Computed values

CsBaSr2Mg7Al9N16(010) surface (space group P1) by DFT (r2SCAN) => surface energy γ 1.44 J/m^2
TaMo4Ga(110) surface (space group Cmmm) by DFT (r2SCAN) => surface energy γ 2.68 J/m^2
LiAlSi2O3N2 (space group P63/mmc) by DFT (r2SCAN) => formation enthalpy -2.03 eV atom⁻¹
Zr2GaN (space group P63/mmc), neutral V_N, N-rich by DFT (r2SCAN) => E_f 4.80 eV
Sr5RuO8 (space group Pbam) by DFT (PBEsol) => computed bandgap energy 0.00 eV
Ba2Th2ScSb3S2 (space group I4/mmm) by r²SCAN+rVV10 => volume 30.8 Å³ per atom
Ti2HgCdB3(0001) surface (space group P-3m1) by DFT (r2SCAN) (remark: on (0001), next to Hg) => r2SCAN E_act for surface dissociation of H2 (gas-phase initial state) 1.54 eV, r2SCAN transition-state energy for H2 dissociation 1.54 eV, r2SCAN energy of H2 fragments coadsorbed on neighboring sites 1.30 eV
TiTaIr3Pt3 (space group R-3m) by DFT (PBEsol) => shear elastic modulus 172 GPa, E-modulus 436 GPa
melilite-type Ca2ZnGe2O7 by DFT (r2SCAN) => formation enthalpy -2.36 eV atom⁻¹
tetragonal NbRu by DFT (r2SCAN) => largest atomic magnetic moment 0.37 μB, magnetisation μ_0M 0.15 T, unsigned degree of spin polarisation at E_F 34 %, FM stabilisation energy against the most favourable competing order 6 meV per magnetic atom
KIr3O6 (space group P63/m) by DFT (r2SCAN) (remark: the magnetic order is undecided) => net spin moment 0.07 μB/atom
AgPS3 (space group P42/mnm) by r²SCAN+rVV10 => energy above the convex hull of competing phases 21 meV per atom
Sc2MnAl3 (space group P63/mmc) by DFT (r2SCAN) => formation enthalpy -0.50 eV atom⁻¹
rock-salt thorium mononitride (space group Fm-3m) by r²SCAN+rVV10 => volumetric mass density 11.89 g cm⁻³, cohesive energy E_c 7.33 eV atom⁻¹, D(E_F) 0.504 per eV per atom [lab value: density 11.9 g/cm³, cohesive energy 1426 kJ/mol (heats of formation)]
LiBeVO4(01-12) surface (space group R3) by DFT (r2SCAN) => surface energy γ 0.90 J/m^2
NbNi2Cu(112) surface (space group I4/mmm), no spin by DFT (r2SCAN) => surface energy γ 2.18 J/m^2
GaTi36O18 (space group P-3m1) by DFT (r2SCAN) => formation enthalpy -1.95 eV atom⁻¹
VAlB4 (space group Cmcm) by DFT (r2SCAN) => volume 8.1 Å³ per atom
LiCa3GdPd11O16 (space group Cm) by hybrid DFT (HSE06) => computed bandgap energy 0.74 eV
langasite-type Sr3Al3TaSi2O14 by hybrid DFT (HSE06) => formation enthalpy -3.17 eV atom⁻¹
V6ReFe (space group I4/mmm) by DFT (r2SCAN) => volumetric mass density 8.69 g cm⁻³, energy above the convex hull of competing phases 24 meV per atom, cohesive energy E_c 5.20 eV atom⁻¹, D(E_F) 0.65 per eV per atom
As2O3 (arsenic trioxide) (space group P21) by r²SCAN+rVV10 => net spin moment 0.00 μB/atom
tetragonal PbVO3(101) surface by DFT (r2SCAN) (remark: may be polar) => surface energy γ 0.70 J/m^2
Hg (space group Fm-3m), (111) surface by r²SCAN+rVV10 => surface energy γ 0.44 J/m^2